La2NbO5 [I4/m], neutral O vacancy (next to 1 Nb), 32-atom cell, from the pure elements / N12 (remark: doubtful: it includes the strain energy of another functional's geometry) / formation energy 4.50 eV
rhombohedral intermetallic Ba$_{2}$NiZn [R3m], (11$\bar{2}$0)-oriented surface, 4.3 Å thick film / HSE06 / theoretical band gap 0.00 eV
Ca4Al3Si [Pmm2], As substituting for Si, 1 in 4 / BEEF-vdW / substitution energy -1.19 eV
Nb11Mo [Cmmm] / PBEsol / density of states within about 0.4 eV of the Fermi level 1.313 states/eV per atom
orthorhombic ZnGeN2 [Pna21], (010) surface, 9.6 Å film / vdW-DF-cx (remark: doubtful: it includes the strain energy of another functional's geometry) / surface energy 2.04 J/m2
tetragonal Zr$_{2}$Cu$_{2}$GeSiP$_{2}$ [P$\bar{4}$m2], Ta incorporated on the Zr sublattice (Ta$_{\mathrm{Zr}}$), 1/8 substitution / HSE06 / density of states within about 0.4 eV of the Fermi level 0.175 states/eV per atom
orthorhombic intermetallic La$_{3}$Pd$_{4}$Ga$_{4}$ [Immm] / PET-MAD-S 1.6 (machine-learned potential) (remark: doubtful: it relaxed to a cell whose proportions differ from the given one's by over 8%) / volume 21.6 Å³/atom
CdSn4Te5 [I4], (110) surface, 7.0 Å film / PBEsol / electron affinity 3.83 eV
CoPtNi2Si5 [P3m1] / PBEsol / elastic constant C33 238.3 GPa / elastic constant C44 59.99 GPa / Poisson's ratio (Hill average) 0.375 / longitudinal speed of sound in a polycrystal 5.779 km/s / transverse speed of sound in a polycrystal 2.587 km/s / elastic Debye temperature 367.1 K
tetragonal BaSr$_{2}$AlO$_{4}$F [I4/mcm], Cd incorporated on the Sr sublattice (Cd$_{\mathrm{Sr}}$), 1/8 substitution / DD-r2SCANH / theoretical widest gap near the Fermi level 6.357 eV / theoretical gap between filled and empty levels 6.357 eV
tetragonal intermetallic Mg$_{8}$HfZr$_{3}$Pb$_{4}$ [I4/mmm] / PBEsol / volume 21.5 Å³/atom
alpha-Sr$_{2}$VO$_{4}$ [I4/mmm] / r2SCAN+rVV10 / net magnetic moment 0.14 μB/atom
monoclinic WSSe [Pm], nanosheet, 4 monolayers / rVV10 / cleavage energy 0.49 J/m2
tetragonal intermetallic MgSc$_{2}$Au [P4/mmm], neutral Mg on the Au site (Mg$_{\mathrm{Au}}$), periodic cell with 32 atoms / HSEsol / density of states within about 0.4 eV of the Fermi level 0.387 states/eV per atom
rhombohedral cesium hexafluoroaurate [R$\bar{3}$m], (11$\bar{2}$0)-oriented surface, 12.1 Å thick film / r2SCAN+rVV10 / surface energy 0.17 J/m2
rhombohedral LaY$_{4}$Se$_{5}$ (lanthanum yttrium selenide) [R$\bar{3}$m], neutral H at an interstitial site (H$_{\mathrm{i}}$), supercell size: 30 atoms, reference: pure elements / r2SCAN+SOC / formation energy -0.18 eV
titanite-type CaGe2O5 [C2/c], Co substituting for Ge (6-fold site), 1 in 8 / HSE06 (remark: doubtful: the cells may differ in a second way, such as a distortion that only some of them made, so their differences needn't come from the stated change) / theoretical widest gap near the Fermi level 2.411 eV
trigonal intermetallic CoCu$_{2}$Al$_{3}$ [P3m1], (11$\bar{2}$0)-oriented surface, 4.1 Å thick film / vdW-DF-cx / work function 4.06 eV
LaNiSi$_{2}$ (lanthanum nickel silicide), thin (11$\bar{2}$0)-oriented layer, ~8 Å thick, indexed on the ordered crystal's axes, outermost La replaced by Nd / PBEsol / density of states within about 0.2 eV of the Fermi level 1.136 states/eV per atom / spin polarisation near the Fermi level 57.54 % / largest spin moment on one atom 3.314 μB
tetragonal intermetallic RhSn$_{2}$ [I4/mcm], Ge incorporated on the Sn sublattice (Ge$_{\mathrm{Sn}}$), 1/16 substitution / HSE06 (remark: doubtful: it includes the strain energy of another functional's geometry) / substitution energy 0.39 eV
NiSnSb [Pmn21], Pd substituting for Ni, 1 in 8 / AM05 / density of states within about 0.4 eV of the Fermi level 0.384 states/eV per atom
Nb2V5Mo5 [C2/m], neutral Mo-on-Nb antisite, 36-atom cell / r²SCAN / density of states within about 0.4 eV of the Fermi level 0.865 states/eV per atom
rhombohedral ordered Cd$_{0.25}$Zn$_{0.75}$Te [R3m], neutral Cu at an interstitial site (Cu$_{\mathrm{i}}$), periodic cell with 32 atoms / HSE06 / theoretical widest gap near the Fermi level 1.599 eV / theoretical gap between filled and empty levels 0.000 eV
chalcopyrite CdSiSb$_{2}$, (110)-oriented surface, 6.7 Å thick film / HISS / ionization energy 5.32 eV